Within LAK on r2SCAN geometries, a Ga atom (bonded to 5 O at 1.87 to 1.99 Å) in amorphous Ga-Zn oxide (Ga:Zn = 5:1) (defect-free, quenched sample 2) (remark: such values missed their lab check; a learned potential made the glass) is found to have a C_Q(⁷¹Ga) of -14.0 MHz.
Within r2SCAN, a Ga atom (bonded to 4 O; 3.24 Å from the defect) at interstitial H (charge -1; as H on metal; nearest metals In at 1.7 Å, In at 2.0 Å, Ga at 3.2 Å, Ga at 3.5 Å and In at 3.5 Å) in a-In-Ga-O (cation ratio In:Ga = 1:1) (remark: such values missed their lab check; a learned potential made the glass; usually not the lowest form at this charge; includes a lasting rearrangement of the glass) is found to have a C_Q(⁷¹Ga) of -9.4 MHz and an asymmetry parameter η of the electric field gradient tensor of 0.28.
Within HSE06 on r2SCAN geometries, a Ga atom (bonded to 4 O; 2.75 Å from the defect) at an O vacancy (charge +2; the missing O was bonded to 1 In and 2 Ga; nearest metals In at 2.1 Å, Ga at 2.6 Å, Ga at 2.7 Å, Zn at 3.2 Å and In at 3.3 Å) in amorphous In-Ga-Zn-O (In:Ga:Zn = 2:1:1) (remark: such values missed their lab check; a learned potential made the glass) is found to have a C_Q(⁷¹Ga) of -24.7 MHz.
A Ga atom (bonded to 4 O; to 5 O without the defect; 2.35 Å from the defect) at an O vacancy holding two H (charge +2; as one H on metal and a hydroxyl; the missing O was bonded to 2 In, 1 Ga and 1 Zn; nearest metals In at 2.1 Å, Zn at 2.2 Å, In at 2.2 Å, Ga at 2.4 Å and Ga at 3.7 Å) in amorphous In-Ga-Zn-O (In:Ga:Zn = 10:1:1) was studied in r2SCAN (remark: such values missed their lab check; a learned potential made the glass), where its C_Q(⁷¹Ga) equals 17.8 MHz and its asymmetry parameter η of the electric field gradient tensor equals 0.59.
Within r2SCAN, a Ga atom (bonded to 4 O at 1.86 to 1.90 Å) (the higher in coupling of 2 such) in amorphous In-Ga-Zn-O (In:Ga:Zn = 1:4:1) (melt-quench model no. 1, without defects) (remark: such values missed their lab check; a learned potential made the glass) is found to have a C_Q(⁷¹Ga) of 21.6 MHz and an asymmetry parameter η of the electric field gradient tensor of 0.53.
Within LAK on r2SCAN geometries, a Ga atom (bonded to 5 O at 1.86 to 2.24 Å) in amorphous Ga2O3 (defect-free, quenched sample 2) (remark: such values missed their lab check; a learned potential made the glass) is found to have a C_Q(⁷¹Ga) of 10.5 MHz.
A Ga atom (bonded to 4 O; 3.79 Å from the defect) at interstitial H (charge -1; as H on metal; nearest metals Zn at 1.7 Å, Zn at 1.8 Å, Zn at 2.4 Å, Zn at 2.6 Å and Zn at 2.6 Å) in amorphous In-Ga-Zn-O (In:Ga:Zn = 1:1:4) was studied in HSE06 on r2SCAN geometries (remark: such values missed their lab check; a learned potential made the glass; usually not the lowest form at this charge), where its C_Q(⁷¹Ga) equals 11.9 MHz.
Within LAK on r2SCAN geometries, a Ga atom (bonded to 4 O; to 5 O without the defect; 2.48 Å from the defect) at an O vacancy (charge 0; the missing O was bonded to 2 Ga and 1 Zn; nearest metals Ga at 1.3 Å, Zn at 1.9 Å, Ga at 2.5 Å, Ga at 3.1 Å and Zn at 3.4 Å) in glassy InGaZnO₄ (remark: such values missed their lab check; a learned potential made the glass) is found to have a C_Q(⁷¹Ga) of 11.1 MHz.
A Ga atom (neighbours O at 1.84, 1.86 and 1.87 Å; H at 1.57 Å; nearest metal Ga at 2.97 Å; 1.57 Å from the defect) at an O vacancy holding one H (charge -1; as H on metal; the missing O was bonded to 3 Ga; nearest metals Ga at 1.8 Å, Ga at 1.9 Å, Ga at 2.3 Å, Zn at 3.1 Å and Zn at 3.2 Å) in a-Ga-Zn-O (cation ratio Ga:Zn = 1:1) was studied in r2SCAN (remark: such values missed their lab check; a learned potential made the glass; metals trap two of the electrons, and in HSE06 such forms are almost never as stable as charge +1), where its C_Q(⁷¹Ga) equals -10.1 MHz and its asymmetry parameter η of the electric field gradient tensor equals 0.85.
A Ga atom (bonded to 4 O; to 5 O without the defect; 2.19 Å from the defect) at an O vacancy (charge 0; the missing O was bonded to 3 In and 1 Ga; nearest metals In at 1.7 Å, In at 2.0 Å, Ga at 2.2 Å, In at 2.7 Å and Ga at 3.3 Å) in a-In-Ga-O (cation ratio In:Ga = 2:1) was studied in LAK on r2SCAN geometries (remark: such values missed their lab check; a learned potential made the glass; includes a lasting rearrangement of the glass; the sign means little, as η is near 1), where its C_Q(⁷¹Ga) equals -10.8 MHz.
Within r2SCAN, a Ga atom (bonded to 4 O; 3.94 Å from the defect) at interstitial H (charge -1; as H on metal; nearest metals Zn at 1.7 Å, In at 2.0 Å, In at 2.6 Å, Zn at 3.0 Å and Ga at 3.1 Å) in amorphous In-Ga-Zn-O (In:Ga:Zn = 1:2:1) (remark: such values missed their lab check; a learned potential made the glass; usually not the lowest form at this charge) is found to have a C_Q(⁷¹Ga) of -11.5 MHz and an asymmetry parameter η of the electric field gradient tensor of 0.34.
Within r2SCAN, a Ga atom (bonded to 5 O; 3.86 Å from the defect) at an O vacancy (charge +2; the missing O was bonded to 1 In, 1 Ga and 1 Zn; nearest metals Zn at 2.4 Å, In at 2.5 Å, Ga at 2.8 Å, Zn at 3.1 Å and Zn at 3.3 Å) in amorphous In-Ga-Zn-O (In:Ga:Zn = 1:3:2) (remark: such values missed their lab check; a learned potential made the glass) is found to have a C_Q(⁷¹Ga) of 30.1 MHz and an asymmetry parameter η of the electric field gradient tensor of 0.64.
Within LAK on r2SCAN geometries, a Ga atom (bonded to 4 O; 3.32 Å from the defect) at interstitial H (charge +1; as a hydroxyl; nearest metals Zn at 2.6 Å, Zn at 2.6 Å, In at 2.6 Å, Zn at 2.8 Å and Zn at 2.8 Å) in amorphous In-Ga-Zn-O (In:Ga:Zn = 5:1:6) (remark: such values missed their lab check; a learned potential made the glass; includes a lasting rearrangement of the glass) is found to have a C_Q(⁷¹Ga) of 17.9 MHz.
Within LAK on r2SCAN geometries, a Ga atom (neighbours O at 1.91, 1.93, 2.00 and 2.10 Å; H at 1.57 Å; nearest metal Ga at 3.09 Å; 1.57 Å from the defect) at an O vacancy holding one H (charge -1; as H on metal; the missing O was bonded to 1 In and 2 Ga; nearest metals Ga at 1.9 Å, In at 2.0 Å, Ga at 2.4 Å, Ga at 3.4 Å and Ga at 3.6 Å) in amorphous In-Ga oxide (In:Ga = 1:5) (remark: such values missed their lab check; a learned potential made the glass; metals trap two of the electrons, and in HSE06 such forms are almost never as stable as charge +1; the sign means little, as η is near 1) is found to have a C_Q(⁷¹Ga) of -20.2 MHz and an asymmetry parameter η of the electric field gradient tensor of 0.93.
A Ga atom (bonded to 4 O at 1.80 to 1.86 Å) in amorphous In-Ga-Zn oxide (In:Ga:Zn = 3:1:2) (defect-free, quenched sample 3) was studied in r2SCAN (remark: such values missed their lab check; a learned potential made the glass), where its C_Q(⁷¹Ga) equals -10.9 MHz and its asymmetry parameter η of the electric field gradient tensor equals 0.64.
Within HSE06 on r2SCAN geometries, a Ga atom (bonded to 5 O at 1.85 to 2.02 Å) in amorphous In-Ga-Zn-O (In:Ga:Zn = 2:3:1) (melt-quench model no. 2, without defects) (remark: such values missed their lab check; a learned potential made the glass; the sign means little, as η is near 1) is found to have a C_Q(⁷¹Ga) of -18.2 MHz.